Computed values

| formula | case | theory | remark | result |
|---|---|---|---|---|
| 6-layer stack of BN in Ab Bc Ab Bc Ca Ab stacking | atomic planes listed from the bottom, A/B/C for anions and a/b/c for cations | HSE06 on r²SCAN+rVV10 geometries | not checked against measurements | mean electrostatic potential at layer 2's atoms minus layer 1's (from the bottom) 130.7 mV; mean electrostatic potential at layer 3's atoms minus layer 2's (from the bottom) -109.8 mV; mean electrostatic potential at layer 4's atoms minus layer 3's (from the bottom) 115.6 mV; mean electrostatic potential at layer 5's atoms minus layer 4's (from the bottom) 116.6 mV; mean electrostatic potential at layer 6's atoms minus layer 5's (from the bottom) 90.0 mV |
| a 6-layer stack of MoS2 in AbA CaC BcB CaC AbA BcB stacking | sites lettered from the bottom, anions in capitals | r²SCAN+rVV10 | not checked against measurements | mean electrostatic potential at layer 2's atoms minus layer 1's (from the bottom) 62.3 mV; electron transfer upward from layer 1 to layer 2 -1.78 ×10¹² cm⁻²; mean electrostatic potential at layer 3's atoms minus layer 2's (from the bottom) 55.7 mV; electron transfer upward from layer 2 to layer 3 -1.79 ×10¹² cm⁻²; mean electrostatic potential at layer 4's atoms minus layer 3's (from the bottom) -55.5 mV; electron transfer upward from layer 3 to layer 4 1.79 ×10¹² cm⁻² |
| 5-layer MoSe2 slab with layer sequence AbA, CaC, BcB, CaC, AbA, listed from the bottom | atomic planes listed from the bottom, A/B/C for anions and a/b/c for cations | LDA | not checked against measurements | mean electrostatic potential at layer 2's atoms minus layer 1's (from the bottom) 81.1 mV; mean electrostatic potential at layer 3's atoms minus layer 2's (from the bottom) 65.4 mV; mean electrostatic potential at layer 4's atoms minus layer 3's (from the bottom) -65.4 mV; mean electrostatic potential at layer 5's atoms minus layer 4's (from the bottom) -81.1 mV |